Simulation summary

HSE06 gives CuMoSe4 (P-1) (P-1 order with 0% unlike pairs) a calculated band-gap energy of 0.00 eV.
SCAN gives Sc2Co3Si (P63/mmc) a mean density of states in a window of roughly ±0.4 eV centred on EF of 0.906 states/eV per atom.
HISS gives TaW3Cu2 intermetallic (Cmmm, #65) a calculated band-gap energy of 0.00 eV.
HSE06 gives MnAlGe (manganese aluminum germanide) (Pmmn, #59) (↑↑↓↓) a magnetic moment per atom of 0.00 μB per atom. In the lab, MnAlGe (Cu2Sb type, P4/nmm) shows a saturation moment per atom of 0.567 μB (spontaneous moment).